Simulation summary

α-cristobalite SiO2(101) with 4.9 single silanols per nm², band of the antisymmetric Si-C stretch of CH3 bonded to Si (mixed with the rock of CH3 bonded to Si; one mode per cell) at the reacting site before the step O-SiMe3* + MgCp2 → O-Mg(C5H5)* + Si(C5H5)Me3 (earlier: SiMe3(NMe2) binds at O-H and loses NMe2 as HNMe2), 1.6 nm² cell by PBEsol (remark: such values missed their lab check in r2SCAN+rVV10; less sure, as it couples to atoms that were held) => ω_harm 670 cm^-1